Task: estimate the WC result for LaTaO4 (space group P2/c).
Answer: computed direct band gap 4.098 eV

Task: estimate the HSE06@PBE result for germanium nitride (Ge$_3$N$_4$) (space group #220) (-1.5% (110) biaxial strain).
Answer: computed VBM–CBM gap 3.16 eV

Task: estimate the PBEsol result for VNbO$_4$ (space group #65).
Answer: mean density of states in a window of roughly ±0.2 eV centred on E$_F$ 0.560 states/eV per atom, spin polarization near the Fermi level 84.50 % and largest single-site spin moment (m$_{max}$) 1.800 Bohr magnetons

Q: What does PET-OMat-S (machine-learned potential) give for HfZrNb$_2$N$_4$ (space group #25) (+1% (001) biaxial strain)?
A: The total energy per atom referenced to zero strain is 3.847 meV per atom and the average in-plane normal stress (+ tensile, − compressive) is 5.308 GPa.

Q: What does PBEsol give for Pd$_3$Cd$_7$ (space group #229)?
A: The atomic volume is 20.4 Å³ per atom.

Task: estimate the PBE+D4 result for a sheet of InTe (on the lattice of InSe) (remark: without LO-TO splitting).
Answer: maximum zone-center phonon frequency (no LO-TO splitting) 223 1/cm

Task: estimate the PBE result for KGe$_3$P$_3$ (space group #26).
Answer: computed direct band gap 1.433 eV

Q: What does PBE give for Sc2YAlO6 (space group P-6m2) (at 16 GPa)?
A: The electron band mass is 0.59 mₑ.